Ga₇AlAs₈ (space group F4̄3m), point defect Sm_Ga, Wyckoff position 4a at (0, 0, 0), chemical potentials most favourable to the defect by r²SCAN with HSE06 band edges => charge-state +2 formation energy (EF at the VB maximum) 3.22 eV, charge-state 0 formation energy (EF at the VB maximum) 2.61 eV
(0001) Y₆RuO₁₂ surface (space group R3̄), 3 O termination above 3 O and 3 Y by r2SCAN => surface energy 0.84 J m⁻²
Pd₂GeO₆ (space group C2/m) by r²SCAN+rVV10 => calculated band gap energy Eg of the free-standing monolayer 1.94 eV, calculated lowest single-layer direct bandgap 2.13 eV
ThICl₃ (space group C2/m) by r²SCAN+rVV10 => formation energy -2.25 eV/atom
Mn0.75Fe0.25CoP (space group Pnma), random alloy by r2SCAN => ΔH_mix 0.8 meV/atom, interaction parameter Ω 0.013 eV per shared site, total spin moment per atom 0.99 μB per atom, theoretical density 7.17 g/cm3, unit-cell volume increase over the Vegard value 0.3 %
(001) Ba₅P₄ surface (space group Cmce), 2 Ba termination above P, from the bulk band edges by HSE06 => ionization potential (IP) 2.10 eV
(011̄) Sn₂H₃CPO₃Cl₂ surface (space group P1̄), SnH termination above Cl by r²SCAN+rVV10 => surface energy 0.19 J m⁻²
Ge2Sb2S5 (space group P-3m1), (11-21) surface, ending in S over Ge by r²SCAN+rVV10 => vacuum work function 4.57 eV
Ba3V2Se8 (space group R-3m), (10-11) surface, ending in half a plane of Ba over BaSe by r²SCAN+rVV10 => azimuthally averaged tensile surface stress 0.2 N/m
La4Se3S (space group Cmmm), (110) surface, ending in half a plane of Se over 2 La by r²SCAN+rVV10 => azimuthally averaged tensile surface stress 0.6 N/m
rutile SnO2 (space group P42/mnm), Ga on Sn's site next to Ta on Sn's site by HSE06 => net magnetic moment of the defect with charge +1 1 μB, net magnetic moment of the defect with charge 0 0 μB
(001) Cu₂NiO₃ surface (space group Pmmn), Ni termination above O and 2 Cu by r²SCAN+U => energy separation of unfilled surface states below the conduction-band bottom 0.27 eV, azimuthally averaged tensile surface stress 1.1 N/m
rutile GeO2 (space group P42/mnm), Al on Ge's site next to a vacancy of O by r2SCAN => E_bind (Al_Ge′ + V_O•• ⇌ (Al_Ge-V_O)•, energy released on pairing) 0.86 eV, E_bind (Al_Ge′ + V_O× ⇌ (Al_Ge-V_O)′, energy released on pairing) 0.23 eV
Sc₁.₈₇₅Al₀.₁₂₅Te₃ (space group Fddd), substitutionally disordered alloy by r²SCAN+rVV10 => ⟨dNN(Sc–Te)⟩ 2.92 angstrom, ⟨dNN(Al–Te)⟩ 2.84 angstrom
(001) EuCuIn₄ surface (space group Cmcm), EuCuIn termination above In by r2SCAN => vacuum work function 3.23 eV
LiAuF₄ (space group C2/c), point defect O_F, crystallographic site 8f, atomic coordinates (0.11, 0.1, 0.68) by r²SCAN with HSE06 band edges => number of unpaired electrons (q = +1) 2, number of unpaired electrons (q = 0) 1, number of unpaired electrons (q = -1) 0.00